| formula | symmetry | case | theory | result |
|---|---|---|---|---|
| orthorhombic ZnSiN2 | Pna2_1, orthorhombic | sheared by +5.4% between the [100] and [010] axes | DFT-r2SCAN | computed smallest direct gap 4.048 eV |
| Mn3PtN | P-4m2 | - | DFT-r2SCAN | elastic constant C33 260.2 GPa; elastic constant C44 88.50 GPa; largest spin moment on one atom 3.460 μB; orbital moment of the most magnetic element 0.014 μB; Poisson's ratio (Hill average) 0.262; longitudinal speed of sound in a polycrystal 4.960 km/s |